First-principles data

Calculations on FeSi-type PdGa (r2SCAN structure) with PBEsol + Boltzmann transport with a constant relaxation time (remark: the same calculation in r2SCAN missed its lab check on Hall coefficients for a constant mean free path) yield an ordinary weak-field Hall coefficient at 295 K (negative if electron-like) of 4.03 ×10⁻¹⁰ m³/C.

With HSE06 + one-dimensional multiphonon theory, we obtain for Sr at the Hf position (SrHf) in monoclinic HfO₂ (P2₁/c, No. 14) (net spin 2 μB at charge +2 and 1 μB at charge +1, in a metastable form at charge +1) (remark: the host also self-traps holes; such values missed their lab check badly, and real capture can be far faster) a direct multiphonon capture cross-section at 300 K (hole capture at charge +1) of 1.2e-18 cm², a direct multiphonon capture cross-section at 150 K (hole capture at charge +1) of 3.5e-20 cm², a direct multiphonon capture cross-section at 450 K (hole capture at charge +1) of 7.1e-18 cm², a direct multiphonon capture coefficient at 300 K (hole capture at charge +1) of 8.1e-12 cm³/s and an activation energy of the capture cross-section near 300 K (hole capture at charge +1) of 0.12 eV.

Calculations on the H–H complex (Hᵢ–Hᵢ) in hafnon (HfSiO₄) (charge -1, spin 1/2, about C2 symmetry, nucleus: Hf with 8 O at 2.11 to 2.31 Å, 3.1 Å from the atom with the most spin, mean of 2 alike) with hybrid DFT (HSE06) (remark: this charge is never the stable one) yield a net spin on the atom (in its Voronoi cell) of 0.002 electrons and a net d spin on the atom (in its PAW sphere) of 0.002 electrons.

With DFT (r2SCAN), we obtain for N on O's site in amorphous In-Ga-Zn oxide (In:Ga:Zn = 2:3:1) (at an O site originally bonded to Ga at 1.87 Å, In at 2.12 Å, In at 2.14 Å) (remark: a learned potential made the glass; not checked against measurements, and a related check on crystals missed; one site in one model) a reaction energy of filling the O vacancy (negative if favourable) (from ½N2, charge 0 when empty and -1 when filled, Fermi level at the conduction band minimum) of 0.95 eV and a reaction energy of filling the O vacancy (negative if favourable) (from ½N2, charge +2 when empty and -1 when filled, Fermi level at the conduction band minimum) of 1.04 eV.